Ti2NbAl5 (space group Pmm2) by MACE-MPA-0 (machine-learned potential) → isotropic shear modulus μ (Hill approximation) 73.65 GPa, E_VRH 187.1 GPa, Poisson's ratio (Voigt–Reuss–Hill average) 0.270, v_L (polycrystal) 7.483 km/s, S-wave velocity of the polycrystalline material 4.198 km/s, θ_D from elastic constants 551.2 K
Ti4CuAgAl6 (space group C2/m) by GGA-PBEsol → V/N 15.3 Å3/atom
cubic LiTiRuBi (space group F4̄3m) by SCAN → calculated lowest direct bandgap 1.164 eV
La2Au (space group Immm) by MACE-MPA-0 (machine-learned potential) → formation energy -0.40 eV atom⁻¹
tetragonal SrYNO (space group P4/mmm) by GGA-PBEsol → B_0 128 GPa
orthorhombic GaAlSb₂ (space group Pmn2₁) by PET-OMat-S (machine-learned potential) → formation energy -0.14 eV atom⁻¹
orthorhombic Ba₄Mg₂PtAuSn₄ (space group Imm2) by HSE06 → density of states within about 0.4 eV of the Fermi energy 0.583 states/eV per atom
hexagonal Ti₃Pd₃GeSi₂ (space group P6̄2m) by OFR2 → formation energy -0.76 eV atom⁻¹
LaAuCdSb2 (space group P3m1) by r2SCAN+SOC → V/N 29.8 Å3/atom
La6Pb3O2 (space group I4/mmm) by MACE-MPA-0 (machine-learned potential) → V/N 29.9 Å3/atom
monoclinic HgZn₂CdSSe₃ (space group Cm), -1.5% biaxial strain in the (001) plane by r²SCAN → V/N 24.5 Å3/atom
BeCd2S3 (space group I-4m2) by PET-OMAD-S (machine-learned potential) → V/N 20.7 Å3/atom